First-principles data

Fe₄CoAl₂ [R3̄m] by r2SCAN (remark: not an altermagnet) → degree of spin polarisation of a current flowing in the best direction 0.00 %, largest altermagnetic band splitting 0.00 eV, average altermagnetic (AM) splitting of opposite-spin bands 0.000 eV
Fe2AlB2 [Cmmm] by r2SCAN (remark: not an altermagnet) → degree of spin polarisation of a current flowing in the best direction 0.00 %, largest altermagnetic band splitting 0.00 eV, average altermagnetic (AM) splitting of opposite-spin bands 0.000 eV
K₂Cu₉CdV₆O₂₆ [Pm] by r2SCAN+U (remark: not an altermagnet) → degree of spin polarisation of a current flowing in the best direction 0.00 %, largest altermagnetic band splitting 0.00 eV, average altermagnetic (AM) splitting of opposite-spin bands 0.000 eV
Co₂Ge [Pnma] by r2SCAN (remark: not an altermagnet) → degree of spin polarisation of a current flowing in the best direction 0.00 %, largest altermagnetic band splitting 0.00 eV, average altermagnetic (AM) splitting of opposite-spin bands 0.000 eV
pyrochlore Mn₂In₂O₇ by r2SCAN (remark: not an altermagnet) → degree of spin polarisation of a current flowing in the best direction 0.00 %, largest altermagnetic band splitting 0.00 eV, average altermagnetic (AM) splitting of opposite-spin bands 0.000 eV
RbNiCoF₆ [Imma] by r2SCAN+U (remark: not an altermagnet) → degree of spin polarisation of a current flowing in the best direction 0.00 %, largest altermagnetic band splitting 0.00 eV, average altermagnetic (AM) splitting of opposite-spin bands 0.000 eV
Cu₅FeO₈ [P1̄] by r2SCAN+U (remark: not an altermagnet) → degree of spin polarisation of a current flowing in the best direction 0.00 %, largest altermagnetic band splitting 0.00 eV, average altermagnetic (AM) splitting of opposite-spin bands 0.000 eV
V₂Mo₂O₁₁ [R3̄m] by r2SCAN+U (remark: not an altermagnet) → degree of spin polarisation of a current flowing in the best direction 0.00 %, largest altermagnetic band splitting 0.00 eV, average altermagnetic (AM) splitting of opposite-spin bands 0.000 eV
Pb₄BiFeTi₄O₁₅ [Cmm2] by r2SCAN+U (remark: not an altermagnet) → degree of spin polarisation of a current flowing in the best direction 0.00 %, largest altermagnetic band splitting 0.00 eV, average altermagnetic (AM) splitting of opposite-spin bands 0.000 eV
Fe8Ga [I4/mmm] by r2SCAN (remark: not an altermagnet) → degree of spin polarisation of a current flowing in the best direction 0.00 %, largest altermagnetic band splitting 0.00 eV, average altermagnetic (AM) splitting of opposite-spin bands 0.000 eV
MgNi₂F₆ [P3̄1m] by r2SCAN+U (remark: not an altermagnet) → degree of spin polarisation of a current flowing in the best direction 0.00 %, largest altermagnetic band splitting 0.00 eV, average altermagnetic (AM) splitting of opposite-spin bands 0.000 eV
Ce8Gd2O19 [P-4m2] by r2SCAN+U (remark: not an altermagnet) → degree of spin polarisation of a current flowing in the best direction 0.00 %, largest altermagnetic band splitting 0.00 eV, average altermagnetic (AM) splitting of opposite-spin bands 0.000 eV
TlNiP₃O₉ [R3] by r2SCAN+U (remark: not an altermagnet) → degree of spin polarisation of a current flowing in the best direction 0.00 %, largest altermagnetic band splitting 0.00 eV, average altermagnetic (AM) splitting of opposite-spin bands 0.000 eV